{"compound": "α-aluminum(III) oxide", "system": "aluminum monovacancy paired with germanium substituting for aluminum, charge 0, spin 1, about C1 symmetry, nucleus: O with 3 Al at 1.87 to 1.94 Å, with the most spin, mean of 2 alike", "method": "HSE", "remark": "the ground state is unsure", "isotropic part of the ¹⁷O hyperfine tensor [MHz]": -25.9, "¹⁷O anisotropic hfi parameter (A∥ − a)/2 [MHz]": -61.4, "¹⁷O NQCC [MHz]": -13.2, "electric field gradient asymmetry parameter": 0.22, "spin-up minus spin-down electron count in the atom's Voronoi cell [electrons]": 0.791, "atomic s spin population ρ_s (PAW sphere) [electrons]": 0.012}
{"compound": "alpha-quartz silicon(IV) oxide", "space_group": "P3_221, No. 154", "system": "interstitial iron atom, charge +2, spin 2, about C1 symmetry, nucleus: O with 2 Si at 1.65 to 1.68 Å and 1 Fe at 2.21 Å, 2.21 Å from the atom with the most spin", "method": "DD-PBE0 on HSE06 geometries", "isotropic part of the ¹⁷O hyperfine tensor [MHz]": -8.55, "¹⁷O anisotropic hfi parameter (A∥ − a)/2 [MHz]": -1.60, "¹⁷O NQCC [MHz]": 4.87, "spin-up minus spin-down electron count in the atom's Voronoi cell [electrons]": 0.029}
{"compound": "monoclinic HfO2", "space_group": "P21/c", "system": "interstitial Mo, charge +2, spin 1, about Ci symmetry, nucleus: O with 4 Hf at 2.16 to 2.30 Å, 3.12 Å from the atom with the most spin, mean of 2 alike", "method": "DD-PBE0 on HSE06 geometries", "remark": "the ground state is unsure", "isotropic part of the ¹⁷O hyperfine tensor [MHz]": -3.30, "¹⁷O anisotropic hfi parameter (A∥ − a)/2 [MHz]": -1.57, "¹⁷O NQCC [MHz]": -0.79, "spin-up minus spin-down electron count in the atom's Voronoi cell [electrons]": 0.023}
{"compound": "indium gallium zinc oxide", "space_group": "P2/m, No. 10", "system": "gallium monovacancy paired with tin substituting for indium, Ga and Zn ordered in rows, charge -1, spin 1/2, on the In site with 6 O at a mean 2.19 Å, about C1 symmetry, nucleus: O with 2 Ga at 1.91 Å and 1 Zn at 1.99 Å, 2.59 Å from the atom with the most spin", "method": "HSE", "isotropic part of the ¹⁷O hyperfine tensor [MHz]": -7.28, "¹⁷O anisotropic hfi parameter (A∥ − a)/2 [MHz]": -7.20, "¹⁷O NQCC [MHz]": 4.79, "electric field gradient asymmetry parameter": 0.62, "spin-up minus spin-down electron count in the atom's Voronoi cell [electrons]": 0.037, "atomic s spin population ρ_s (PAW sphere) [electrons]": 0.001}